Calculated properties

* wurtzite GaN with Be on 16.7% of the cation sites and Ge on 16.7% of the cation sites, stress-free, one quasi-random Ga32Be8Ge8N48 cell: r²SCAN (remark: the same calculation in r2SCAN+rVV10 missed its lab check) basal-plane high-frequency permittivity ε∞,11, 3 ∥ c 5.30, ε∞ parallel to c 5.48
* Mg and Si co-doped wurtzite GaN (8.33% and 8.33% of cation sites, respectively), (0001) film, biaxial strain ε = +2%, one quasi-random cation arrangement in a Ga40Mg4Si4N48 cell: LDA (remark: the same calculation in r2SCAN+rVV10 missed its lab check) basal-plane high-frequency permittivity ε∞,11, 3 ∥ c 5.66, ε∞ parallel to c 5.71
* w-ZnO:Be with Be at 8.33% of cation sites, (0001) film, biaxial strain ε = +3%, one quasi-random cation arrangement in a Zn44Be4O48 cell: LDA (remark: the same calculation in r2SCAN+rVV10 missed its lab check) basal-plane high-frequency permittivity ε∞,11, 3 ∥ c 4.75, ε∞ parallel to c 4.74
* wurtzite ZnO with Na on 8.33% of the cation sites and compensating vacancies on 4.17% of the O sites, σ = 0, single SQS configuration, Zn44Na4O46: LDA (remark: the same calculation in r2SCAN+rVV10 missed its lab check) basal-plane high-frequency permittivity ε∞,11, 3 ∥ c 5.00, ε∞ parallel to c 5.07
* Li and Zr co-doped wurtzite GaN (8.33% and 16.7% of cation sites, respectively), σ = 0, single SQS configuration, Ga36Zr8Li4N48: LDA (remark: the same calculation in r2SCAN+rVV10 missed its lab check) basal-plane high-frequency permittivity ε∞,11, 3 ∥ c 6.28, ε∞ parallel to c 6.45
* wurtzite Zn0.67Mg0.33O with Be on 4.17% of the cation sites, stress-free, one quasi-random Zn30Mg16Be2O48 cell: r²SCAN (remark: the same calculation in r2SCAN+rVV10 missed its lab check) basal-plane high-frequency permittivity ε∞,11, 3 ∥ c 3.58, ε∞ parallel to c 3.65